| compound | space group | functional | remark | energy relative to the I-43d structure [meV/atom] |
|---|---|---|---|---|
| Zr3N4 | R-3m | WC | doubtful: it includes the strain energy of another functional's geometry | 32.45 |